{"compound": "Zn2InPN4", "space_group": "Pmn21", "method": "r2SCAN", "calculated least direct gap [eV]": 1.86}
{"compound": "ZnInAsTe", "space_group": "R3m", "system": "temperature: 300, mass of: Te, mass: 74.9", "method": "Boltzmann equation in r2SCAN, with Te's mass set to 74.9", "share of the lattice thermal conductivity that is tunnelling between modes at 300 K by the Boltzmann equation in r2SCAN, with one element's mass changed [%]": 0.54, "share of the heat-carrying phonons' scattering that is by four-phonon collisions at 300 K by the Boltzmann equation in r2SCAN, with one element's mass changed [%]": 13.5, "free path beyond which half of the heat is carried at 300 K by the Boltzmann equation in r2SCAN, with one element's mass changed [nm]": 180.6, "lattice thermal conductivity along a at 300 K by the Boltzmann equation in r2SCAN, with one element's mass changed [W/(m K)]": 13.58, "lattice thermal conductivity along b at 300 K by the Boltzmann equation in r2SCAN, with one element's mass changed [W/(m K)]": 13.58, "lattice thermal conductivity along c at 300 K by the Boltzmann equation in r2SCAN, with one element's mass changed [W/(m K)]": 10.82}
{"compound": "Bi₂MgMnO₆", "space_group": "P2₁/c", "method": "Meep, on r2SCAN with the gap of HSE06", "wire-grid extinction ratio at 365 nm [dB]": 9.9, "wire-grid transmittance at 365 nm [%]": 81}
{"compound": "monoclinic gallium telluride", "space_group": "C2/m", "method": "AMSET (on HSE06's bands)", "mobility of electrons in the photodiode [cm²/(V s)]": 197.4, "mobility of holes in the photodiode [cm²/(V s)]": 75.8}
{"compound": "Gd3SbO7", "space_group": "Cmcm", "method": "r2SCAN with the gap of HSE06, with independent particles", "film's extinction coefficient k at 193 nm": 0.35, "film's refractive index n at 193 nm": 2.51}
{"compound": "CuSiON", "space_group": "Pmc2₁", "method": "HSE06", "calculated band gap [eV]": 2.2}
{"compound": "ZrNb₅C₆", "space_group": "C2/m", "method": "r2SCAN", "formation energy [eV per atom]": -0.7}
{"compound": "ZnAl", "space_group": "R3̄m", "method": "r2SCAN+D4", "bulk modulus [GPa]": 94}